{"formula": "La2STeH2", "sg": "P-3m1, trigonal", "case": "under uniaxial strain of +2% in the [1-100] direction", "xc": "r2SCAN meta-GGA", "me* [m0]": 0.39}
{"formula": "dimorphite (As4S3)", "sg": "Pnma, orthorhombic", "xc": "mBEEF", "me* [m0]": 1.28}